DFT results

TiVF6 [P312] was studied in DFT-HSE06, where its magnetic moment per atom equals 0.38 Bohr magnetons per atom.
Within DFT-r2SCAN, FeLaAs₂ [P4/nmm] is found to have a magnetic moment per atom of 0.78 Bohr magnetons per atom.
Within DFT-PBE, Zr2Re3Os [P63/mmc] is found to have a crystal density of 14.83 g/cm^3, a signed distance to the hull of all other phases (positive above) of -17 meV per atom, a cohesive energy of 7.78 eV/atom and a DOS at the Fermi level of 0.89 per eV per atom.
Ru₂Na₃P₂ [I4/mmm] was studied in DFT-r2SCAN, where its crystal density equals 3.73 g/cm^3, its signed distance to the hull of all other phases (positive above) equals -27 meV per atom, its cohesive energy equals 3.77 eV/atom and its DOS at the Fermi level equals 0.47 per eV per atom.
Al₂MgSiN₄ [Pc] was studied in DFT-r2SCAN, where its magnetic moment per atom equals 0.00 Bohr magnetons per atom.
Within DFT-PBE, CsFeO2 [Ima2] is found to have a calculated band-gap energy of 1.86 eV.
MnNiLiO₄ [P2/m] was studied in r2SCAN+U, where its formation enthalpy equals -1.62 eV/atom.
Within DFT-PBE, CsNaSn2 [C2/c] is found to have a crystal density of 3.72 g/cm^3, a signed distance to the hull of all other phases (positive above) of 21 meV per atom and a cohesive energy of 2.30 eV/atom.
Within r2SCAN+rVV10, MoWSe₂S₂ [P6̄m2] is found to have a formation enthalpy of -0.82 eV/atom.
Within DFT-r2SCAN, MnReK₂H₆ [Fm3̄m] is found to have a largest local moment of 3.89 Bohr magnetons, a magnetization of 0.00 T and an energy of the lowest non-ferromagnetic order relative to the ferromagnetic state of -58 meV per magnetic atom.
MnNaF₃ [R3] was studied in DFT-r2SCAN, where its largest local moment equals 4.20 Bohr magnetons and its energy of the lowest non-ferromagnetic order relative to the ferromagnetic state equals -8.1 meV per magnetic atom.
EuMgPd2 [P63/mmc] was studied in DFT-PBE, where its magnetic moment per atom equals 0.00 Bohr magnetons per atom.
K2HgSnTe4 [I-42m] was studied in DFT-HSE06, where its volume equals 35.5 Å³ per atom.
VOsRuO₆ [P4₂nm] was studied in DFT-r2SCAN, where its bulk modulus B equals 266 GPa.
Within DFT-r2SCAN, Co₃Np₂Si [P6₃/mmc] is found to have a volume of 14.3 Å³ per atom.
Mg₂NdSi₂ [P4/mmm] was studied in DFT-r2SCAN, where its crystal density equals 3.95 g/cm^3, its signed distance to the hull of all other phases (positive above) equals -6 meV per atom and its DOS at the Fermi level equals 0.28 per eV per atom.
In2AlAs3 [I-4m2] was studied in DFT-HSE06, where its calculated band-gap energy equals 1.13 eV.
Sc3BC4 [Immm] was studied in DFT-r2SCAN, where its formation enthalpy equals -0.28 eV/atom.
Within r2SCAN+rVV10, CuBC₄N₄ [P4̄3m] is found to have a magnetic moment per atom of 0.00 Bohr magnetons per atom.
Within DFT-r2SCAN, BaCO3 [R-3c] is found to have a magnetic moment per atom of 0.00 Bohr magnetons per atom.
Bi₇O₆S₂F₅ [I4mm] was studied in r2SCAN+rVV10, where its crystal density equals 8.83 g/cm^3 and its cohesive energy equals 3.96 eV/atom.
Within DFT-PBE, NaB₃O₅ [Fdd2] is found to have a calculated band-gap energy of 4.58 eV.
Within DFT-HSE06, SnCs₂As₂ [Ibam] is found to have a calculated band-gap energy of 1.68 eV.
Hf₃B₅C [P6̄2m] was studied in DFT-r2SCAN, where its volume equals 9.7 Å³ per atom.